compound  symmetry  system  theory  remark  Ru–Ru distance for the most elongated neighbor pair under 0% biaxial strain [Å]  Ru–Ru distance for the most elongated neighbor pair under 0.8% biaxial strain [Å]  Ru–Ru distance for the most elongated neighbor pair under 2% biaxial strain [Å]  Ru–Ru distance for the most elongated neighbor pair under 4% biaxial strain [Å]
RuSi  Pm-3m, cubic  under equibiaxial tensile strain in the (110) plane, relaxed along the normal  r²SCAN  run without spin, though a magnetic state lies lower at the highest stress  2.913  2.936  2.971  3.030